* AgS2 (Cc): DFT (PBEsol) orientationally averaged electronic relative permittivity ε_r,∞ 8.697, orientationally averaged refractive index in the long-wavelength limit 2.949